First-principles data

the gas-phase dissociative electron attachment e⁻ + ZrEt4 → ZrEt3⁻ + C2H5 was studied in PBE0-D3(BJ)//ωB97X-D3(BJ) (remark: not checked against measurements), where its thermochemical threshold at 0 K equals 2.46 eV. Within CCSD(T)//ωB97X-D3(BJ), the gas-phase dissociation GeH3(iPr) → GeH2(iPr) + H (remark: not checked against measurements) is found to have an energy required to break the bond at T = 0 K of 3.62 eV. Within r2SCAN-D4//ωB97X-D3(BJ), the loss of one Au atom from Au(PF3) to give PF3 in the gas phase (remark: not checked against measurements) is found to have an energy required to break the bond at T = 0 K of 1.15 eV. Within r2SCAN, an O atom (bonded to 2 Ga and 2 Zn; to 2 Ga and 1 Zn without the defect; 2.70 Å from the defect) at interstitial H (charge -1; as H on metal; nearest metals Zn at 1.6 Å, Zn at 1.8 Å, Ga at 2.8 Å, Ga at 2.9 Å and Ga at 3.1 Å) in gallium zinc oxide (amorphous, 1 Ga per 2 Zn) (remark: not checked against measurements; a learned potential made the glass; usually not the lowest form at this charge; without the cell's charged background, about 0.2 eV higher per unit of positive charge; with the core hole its sign may differ) is found to have an initial-state O 1s core-level shift (CLS) from the mean O binding energy in the defect-free film of 0.41 eV and an O 1s binding energy shift without final-state effects, relative to the same atom in the absence of the defect of 0.11 eV. Within ωB97X-D3(BJ), gaseous H2O2⁻ (doublet, rearranged, anion of: hydrogen peroxide) is found to have a zero-point energy of 0.576 eV. N on O's site in HfSiO4 [I41/amd] (charge 0, Cs symmetry, atom: the defect's N, with 1 Si and 2 Hf as neighbours) was studied in PBEsol at r2SCAN's lattice, where its highest single-atom vibrational wavenumber with all other atoms frozen equals 887 cm^-1. Within rev-vdW-DF2, H2S(ads) on clean Cu(111) (coverage 1.14 per nm², intact) (remark: the same calculation in r2SCAN+rVV10 missed its lab check) is found to have a binding energy to the surface (negative if bound) of -0.46 eV. A Si atom (bonded to 1 F at 1.61 Å and 3 Si at 2.36 to 2.42 Å; bonded to the added F; 0.8 Å into the Si from the interface) at a Si dangling bond (backed by three Si) with added F (charge 0; 0.1 Å into the Si from the interface) in a stack of structural model 3 of SiO2 on (001)-oriented Si was studied in HSE06 ΔSCF (remark: atoms' shifts narrowly missed their lab check; one small model of the interface; the frozen core made Si's shifts 12% too large in test molecules), where its Si 2p core-level shift (CLS) referenced to the same atom in the defect-free cell equals 1.08 eV.